Computed values

PET-OMAD-S (machine-learned potential) gives Cd2Sn4S3Se3 (P2/m) (+3% biaxial strain in the (100) plane, other dimensions held) a strain-induced change in total energy of 16.04 meV/atom and a mean in-plane normal stress in the tension-positive convention of 3.373 GPa.
MACE-MPA-0 (machine-learned potential) predicts that Ag<sub>2</sub>PdSn (Pm) (-1% strain applied along the [001] axis) has a strain-induced change in total energy of 0.432 meV/atom and a uniaxial stress (tension positive) of -0.770 GPa.